Task: estimate the HSE06+D3(BJ) result for S7TeVW3 [P3m1] (↑↓↑↓ spin stacking of (10-10) planes).
Answer: magnetic moment 0.00 μB/atom

Task: estimate the PBEsol+SOC result for GdAlH6 (gadolinium aluminum hydride) [R-3m].
Answer: magnetic moment 0.87 μB/atom

Q: What does DFT-LDA give for intermetallic CoNi7 [Fm-3m] (-0.5% isotropic strain within the (001) plane)?
A: The magnetic moment is 0.73 μB/atom.

Task: estimate the HSE06 hybrid DFT result for Rb3NiO2 (rubidium nickel oxide) [P4_2/mnm] (+0.75% [110] uniaxial strain).
Answer: magnetic moment 0.17 μB/atom

Q: What does DFT-LDA give for intermetallic CrCu2Pd [Fm-3m] (remark: not the ground state)?
A: The magnetic moment is 0.92 μB/atom.

Task: estimate the r2SCAN+rVV10 result for Li2RuBr6 [R-3].
Answer: magnetic moment 0.22 μB/atom

Q: What does HISS give for intermetallic Fe2ZnGa [I4/mmm]?
A: The magnetic moment is 0.00 μB/atom.

Q: What does r2SCAN-L give for Sc3Ag3VS8 (scandium silver vanadium sulfide) [R-3m]?
A: The magnetic moment is 0.07 μB/atom.

Q: What does MS-B86bl give for tetragonal rutile vanadium dioxide (strained +3.38% in shear between [110] and [001])?
A: The magnetic moment is 0.33 μB/atom.

Q: What does DFT (PBEsol) give for GdPdGa [P-62m]?
A: The magnetic moment is 2.37 μB/atom.

Q: What does DFT (PBEsol) give for Rh2NiCu5 [C2/m]?
A: The magnetic moment is 0.06 μB/atom.

Q: What does DFT (PBEsol) give for Ti4CrN4 (titanium chromium nitride) [I4/m] (+2.4% isotropic strain within the (001) plane)?
A: The magnetic moment is 0.07 μB/atom.

Task: estimate the DFT (PBEsol) result for Ce3Ge2Pt4Si2 [Immm].
Answer: magnetic moment 0.04 μB/atom

Task: estimate the r2SCAN meta-GGA result for intermetallic Mn4CoIr7 [C2] (same cell size and shape as Ru4CoIr7).
Answer: magnetic moment 1.07 μB/atom

Q: What does HSE06 hybrid DFT give for Mg2CrTaN4 (magnesium chromium tantalum nitride) [P2/m] (-0.75% [100] uniaxial strain)?
A: The magnetic moment is 0.00 μB/atom.

Task: estimate the r2SCAN meta-GGA result for intermetallic Sc3HfCo4 [Pmmm] (-0.75% isotropic strain within the (001) plane).
Answer: magnetic moment 0.20 μB/atom

Task: estimate the HSE06 hybrid DFT result for intermetallic CoMnNi4 [Pm].
Answer: magnetic moment 1.46 μB/atom

Task: estimate the r2SCAN meta-GGA result for intermetallic MnNi6In [P4/mmm].
Answer: magnetic moment 0.81 μB/atom

Task: estimate the WC result for Ti2FeIr2PdTl2 [P-4m2] (on the lattice of Ti2FeIr2PdAl2).
Answer: magnetic moment 0.08 μB/atom

Task: estimate the PBEsol+U result for Fe2BiSbO8 [Immm].
Answer: magnetic moment 0.00 μB/atom

Q: What does BEEF-vdW give for intermetallic VRhAuZn [I-4m2] (same cell size and shape as TaRhAuZn)?
A: The magnetic moment is 0.44 μB/atom.

Task: estimate the r2SCAN meta-GGA result for intermetallic Mo2Ir3Co3 [Pm] (+0.5% [100] uniaxial strain).
Answer: magnetic moment 0.43 μB/atom

Task: estimate the DFT (PBEsol) result for intermetallic Fe2Au6Ni [C2/m].
Answer: magnetic moment 0.76 μB/atom

Q: What does mBEEF give for CrNi6Sn [P4/mmm] (+2% uniaxial strain along [001])?
A: The magnetic moment is 0.47 μB/atom.